DFT results

With r²SCAN+rVV10, we obtain for a wurtzite-phase Ga0.67Sc0.33N (0001) layer between two grounded Zr-terminated ZrB2 (0001) contacts (8 cation planes thick, ordered alloy with zigzag chains of the rarer cation, AlB2-type ZrB2 strained to fit the film, single domain, at the interface that the polarization points toward) (remark: not checked against measurements; an interface reacted; the film reconstructed here) an areal density of N(film)–Zr(electrode) contacts of 31.7 per nm², a min. contact length (film N to electrode Zr) of 2.25 Å, an average N(film)–Zr(electrode) contact distance of 2.32 Å, an areal density of Ga(film)–Zr(electrode) contacts of 14.1 per nm², a min. contact length (film Ga to electrode Zr) of 2.87 Å and an average Ga(film)–Zr(electrode) contact distance of 3.33 Å.